Calculations on AuSbTe (C2/c) with r2SCAN and r2SCAN+rVV10 yield a static dielectric constant of 41.4.
With r2SCAN+SOC, we obtain for CB electrons in GeN2Sr2 (Cmce) (remark: The undoped crystal's own electrons and holes change the coefficient by 10 μV/K or more up to 10²⁰ per cm³ at 300 K, up to 10²⁰ at 600 K and up to 10²⁰ at 900 K, and the second set's often at heavier doping and lower temperature too. Those values hang on the overlap, and on giving electrons and holes the same relaxation time. r2SCAN can close a real gap. HSE06 gives these bands a gap of 0.01 eV) a Seebeck coefficient at 300 K (doping 1e+18 per cm³) of -11 μV/K, a Seebeck coefficient at 300 K (doping 1e+19 per cm³) of -22 μV/K, a Seebeck coefficient at 300 K (doping 1e+20 per cm³) of -80 μV/K and a Seebeck coefficient at 300 K (doping 1e+21 per cm³) of -21 μV/K.
With r²SCAN, we obtain for Ca3MoN3 (Cmcm) a rms displacement along one axis at 0 K (Ca) of 0.048 Å, a rms displacement along one axis at 0 K (Mo) of 0.034 Å and a rms displacement along one axis at 0 K (N) of 0.060 Å.
With HSE06+SOC, we obtain for holes in AuCl4Rb (C2/c) (remark: The holes are so heavy that they may hop rather than move in bands, which the calculation assumes) a Seebeck coefficient at 300 K (doping 1e+18 per cm³) of 770 μV/K, a Seebeck coefficient at 300 K (doping 1e+19 per cm³) of 571 μV/K, a Seebeck coefficient at 300 K (doping 1e+20 per cm³) of 373 μV/K and a Seebeck coefficient at 300 K (doping 1e+21 per cm³) of 176 μV/K.